Computed values

LiIn4F5 (I4/m) | HSE | calculated energy gap 1.23 eV
NbS2H (R3m) | SOGGA | direction-averaged hole mass m_h (harmonic mean) 0.927 mₑ
MgTlO6I (P312), at 16 GPa | GGA-PBEsol | lowest optical phonon frequency at Γ (imaginary shown as negative) 57.58 cm^-1
orthorhombic Be4SO3 (Amm2, #38), under biaxial strain of +2% in the (001) plane, other dimensions fixed | r²SCAN | lowest optical phonon frequency at Γ (imaginary shown as negative) 147.8 cm^-1 | average ε_∞ 3.615 | n_∞ (orientational average) 1.901
hcp Ag (P63/mmc), +1.5% shear strain between [11-20] and [0001] | HSE | lowest optical phonon frequency at Γ (imaginary shown as negative) 69.37 cm^-1
PdCu3 (Cmcm), on the lattice of PdZn3 | r²SCAN | average nearest-neighbor distance 2.659 angstrom | ⟨d⟩ from the Cu site to its 12 NNs 2.702 angstrom
tetragonal MgZn2Se3 (P-4m2, #115) | GW (G0W0 from r2SCAN) | calculated smallest valence-to-conduction band gap at the same k-point 3.052 eV
orthorhombic YMoN3 (Ama2, #40) | DFT-LDA | volume per atom 14.0 A^3/atom
triclinic GaCl2I (P-1, #2), at a pressure of 2 GPa | MACE-MPA-0+D3(BJ) (machine-learned potential) (remark: without LO-TO splitting) | ω_max(Γ) 399 cm^-1
hexagonal Sr2Zn3Al (P-6m2, #187) | MACE-MPA-0 (machine-learned potential) | volume per atom 25.6 A^3/atom
trigonal BaBiAsO6 (P312, #149), in the unit cell of SrBiAsO6 | GGA-PBEsol | calculated energy gap 1.77 eV
Ba3Al2MoO9 (P-3m1) | r²SCAN | heat of formation -2.98 eV atom⁻¹